Relaxed structures from a DFT study of these cases:
- Sc in place of one Rh atom in the top plane of the Rh(111) surface
- Sc in place of one Rh atom 2.2 Å below the Rh(111) surface
- Sc in place of one Rh atom 4.3 Å below the Rh(111) surface

They can include metastable forms, forms that only their symmetry keeps from distorting, and reference structures, such as a clean host or a free molecule. Many lattices were held, and may come from another functional. Learned potentials proposed many of the starting structures, and made any amorphous part.

A slab (53 Rh and 1 Sc atoms), relaxed in rev-vdW-DF2 with the first 18 atoms held:
54
Lattice="8.0755 0 0 -4.0377 6.9936 0 0 0 24.5" pbc="T T F"
Rh 1.346 0.777 5.5
Rh 4.038 0.777 5.5
Rh 6.73 0.777 5.5
Rh 0 3.108 5.5
Rh 2.692 3.108 5.5
Rh 5.384 3.108 5.5
Rh -1.346 5.439 5.5
Rh 1.346 5.439 5.5
Rh 4.038 5.439 5.5
Rh 0 0 7.698
Rh 2.692 0 7.698
Rh 5.384 0 7.698
Rh -1.346 2.331 7.698
Rh 1.346 2.331 7.698
Rh 4.038 2.331 7.698
Rh -2.692 4.662 7.698
Rh 0 4.662 7.698
Rh 2.692 4.662 7.698
Rh 0.004 1.554 9.873
Rh 2.688 1.554 9.873
Rh 5.384 1.554 9.882
Rh -1.344 3.889 9.873
Rh 1.346 3.885 9.872
Rh 4.036 3.889 9.873
Rh -2.692 6.217 9.884
Rh -0.002 6.213 9.873
Rh 2.694 6.213 9.873
Rh 1.346 0.778 12.092
Rh 4.04 0.778 12.07
Rh 6.728 0.778 12.07
Rh -0.002 3.107 12.087
Rh 2.694 3.107 12.087
Rh 5.384 3.106 12.07
Rh -1.346 5.439 12.092
Rh 1.346 5.442 12.087
Rh 4.037 5.439 12.092
Rh 5.383 0.013 14.249
Rh 4.049 2.325 14.249
Rh 6.718 2.325 14.249
Rh 1.346 2.318 14.278
Rh -2.692 4.683 14.296
Rh -0.012 4.669 14.278
Rh 2.703 4.669 14.278
Rh -4.02 6.983 14.297
Rh -1.364 6.983 14.297
Rh 0.001 1.575 16.421
Rh 2.69 1.575 16.421
Rh 5.384 1.554 16.411
Rh -1.327 3.876 16.421
Rh 1.346 3.885 16.433
Rh 4.019 3.876 16.421
Rh 0.017 6.205 16.421
Rh 2.674 6.205 16.421
Sc -2.692 6.217 16.757

A slab (53 Rh and 1 Sc atoms), relaxed in rev-vdW-DF2 with the first 18 atoms held:
54
Lattice="8.0755 0 0 -4.0377 6.9936 0 0 0 24.5" pbc="T T F"
Rh 1.346 0.777 5.5
Rh 4.038 0.777 5.5
Rh 6.73 0.777 5.5
Rh 0 3.108 5.5
Rh 2.692 3.108 5.5
Rh 5.384 3.108 5.5
Rh -1.346 5.439 5.5
Rh 1.346 5.439 5.5
Rh 4.038 5.439 5.5
Rh 0 0 7.698
Rh 2.692 0 7.698
Rh 5.384 0 7.698
Rh -1.346 2.331 7.698
Rh 1.346 2.331 7.698
Rh 4.038 2.331 7.698
Rh -2.692 4.662 7.698
Rh 0 4.662 7.698
Rh 2.692 4.662 7.698
Rh 0 1.555 9.881
Rh 2.691 1.554 9.877
Rh 5.384 1.554 9.877
Rh -1.339 3.889 9.864
Rh 1.339 3.889 9.864
Rh 4.038 3.886 9.877
Rh -2.691 6.216 9.882
Rh 0 6.209 9.864
Rh 2.691 6.216 9.881
Rh 1.358 0.784 12.101
Rh 4.038 0.767 12.067
Rh 6.717 0.784 12.101
Rh 0 3.107 12.099
Rh 2.683 3.113 12.067
Rh 5.393 3.113 12.067
Rh -1.346 5.44 12.099
Rh 1.347 5.44 12.099
Rh 4.038 5.425 12.101
Rh 0 0 14.274
Rh 2.697 0.006 14.281
Rh 5.378 0.007 14.281
Rh 1.354 2.333 14.281
Sc 4.037 2.331 14.348
Rh 6.721 2.332 14.281
Rh 0 4.662 14.284
Rh 2.695 4.654 14.281
Rh 5.38 4.654 14.281
Rh 0 1.555 16.421
Rh -1.369 3.872 16.427
Rh 1.369 3.872 16.427
Rh -2.691 6.216 16.421
Rh 0 6.243 16.427
Rh 2.692 6.216 16.421
Rh 2.677 1.545 16.494
Rh 5.398 1.546 16.494
Rh 4.038 3.902 16.494

A slab (53 Rh and 1 Sc atoms), relaxed in rev-vdW-DF2 with the first 18 atoms held:
54
Lattice="8.0755 0 0 -4.0377 6.9936 0 0 0 24.5" pbc="T T F"
Rh 1.346 0.777 5.5
Rh 4.038 0.777 5.5
Rh 6.73 0.777 5.5
Rh 0 3.108 5.5
Rh 2.692 3.108 5.5
Rh 5.384 3.108 5.5
Rh -1.346 5.439 5.5
Rh 1.346 5.439 5.5
Rh 4.038 5.439 5.5
Rh 0 0 7.698
Rh 2.692 0 7.698
Rh 5.384 0 7.698
Rh -1.346 2.331 7.698
Rh 1.346 2.331 7.698
Rh 4.038 2.331 7.698
Rh -2.692 4.662 7.698
Rh 0 4.662 7.698
Rh 2.692 4.662 7.698
Rh 2.692 1.547 9.894
Rh -0.003 1.552 9.889
Rh 5.387 1.552 9.889
Rh -1.346 3.875 9.862
Rh 1.34 3.889 9.894
Rh 4.043 3.889 9.894
Rh -2.701 6.222 9.862
Rh 0.009 6.222 9.862
Rh 2.692 6.22 9.889
Rh 1.349 0.776 12.107
Rh 4.035 0.776 12.107
Rh 6.73 0.777 12.109
Rh 0 3.111 12.107
Rh 2.692 3.108 12.106
Rh 5.383 3.111 12.107
Sc -1.346 5.439 12.103
Rh 1.343 5.438 12.107
Rh 4.04 5.438 12.107
Rh 2.692 0.002 14.345
Rh -1.346 2.34 14.279
Rh 1.351 2.334 14.296
Rh 4.032 2.334 14.296
Rh 0.002 4.661 14.345
Rh 2.692 4.657 14.296
Rh 5.381 4.661 14.345
Rh -4.031 6.989 14.279
Rh 1.338 6.989 14.279
Rh 0.001 1.555 16.442
Rh 5.383 1.555 16.442
Rh 2.692 6.216 16.442
Rh 2.692 1.584 16.496
Rh -1.346 3.877 16.472
Rh 1.372 3.87 16.496
Rh 4.011 3.87 16.496
Rh -2.699 6.221 16.472
Rh 0.007 6.221 16.472
